Computed values

InGaAl₂O₆ (space group No. 146) by revPBE -> volume 10.3 Å³/atom
Ti₂IrNiSi₂ (space group No. 31) by DFT (r2SCAN) -> volume 13.8 Å³/atom